Calculated properties

TaRh2 in I41/amd | DFT-PBEsol | average DOS within approximately ±0.4 eV of the Fermi level 0.574 states/eV per atom
ZrTi6Ge4 in R-3m, (0001) slab, 14.0 Å thick layer | WC | average DOS within approximately ±0.2 eV of the Fermi level 1.146 states/eV per atom
In7P4As3 in R3m, gallium substitutional on indium (Ga_{In}) (site 1 of 7), on 1 of 21 sublattice sites | DFT-r2SCAN | a 4.221 angstrom | cell length c 72.39 angstrom | ⟨dNN⟩ (dopant site, 4-fold coordination) 2.449 angstrom | change in average atomic volume -1.072 %
Ga4Al3As4Sb3 in P1, germanium substitutional on arsenic (Ge_{As}) (site 3 of 4), on 1 of 8 sublattice sites | DFT-HSE06 (remark: doubtful: it includes the strain energy of another functional's geometry) | ΔE_sub 1.61 eV
BaMo3Se3 in P63/m | DFT-r2SCAN | a 9.037 angstrom | cell length c 4.498 angstrom | D_calc 6.913 g/cm³ | average nearest-neighbor distance 2.759 angstrom | min. internuclear distance 2.632 angstrom [experimental value: a = 9.07, c = 4.31 Å]
KInGe2O6 in C2/c, (001) slab, 5.4 Å thick layer | HISS (remark: doubtful: it includes the strain energy of another functional's geometry) | surface energy per unit area 1.09 J/m^2
MgLuScB6 in P-6m2 | DFT-HSE06 | transverse sound velocity vt of the polycrystalline aggregate 5.714 km/s | Debye characteristic temperature from elastic data 857.0 K
IrGaAl4 in I41/amd | OFR2 | average DOS within approximately ±0.4 eV of the Fermi level 0.333 states/eV per atom
VNi4Ga in P-1 | PET-OMat-S (machine-learned potential) | bulk modulus K 181 GPa
TiCuGeSi in P4/nmm, (100) slab, 7.2 Å thick layer | DFT-r2SCAN | average nearest-neighbor distance 2.499 angstrom | film thickness t from the outermost nuclear positions 5.902 angstrom | min. internuclear distance 2.443 angstrom
Mn2Fe5Co in I4mm, (100) slab, 7.9 Å thick layer | DFT-PBEsol | work function 4.94 eV
SnSi13 in Imm2, neutral Si vacancy (site 4 of 7), 28-atom cell, Si-rich | DFT-PBEsol | E_f 2.17 eV
GdF3 in Pnma, (010) slab, 10.4 Å thick layer | HSEsol | VBM depth below vacuum 10.53 eV
TiPt3S8 in P-3m1, neutral sulfur-site vacancy (V_{S}) (site 2 of 4), 48 atoms per supercell | r²SCAN+D3(BJ) | average displacement of first-nearest-neighbor atoms away from the defect site 0.015 angstrom | largest displacement magnitude among host-lattice atoms 0.093 angstrom
Ga7AlP4As4 in P3m1 | MACE-MPA-0+D3(BJ) (machine-learned potential) | ΔEf -0.37 eV per atom
Bi4Ge3O12 in I-43d, Cr substituting for Bi, 1 in 8 | DFT-r2SCAN | a 10.42 angstrom | ⟨dNN⟩ (dopant site, 3-fold coordination) 1.882 angstrom | change in average atomic volume -3.365 %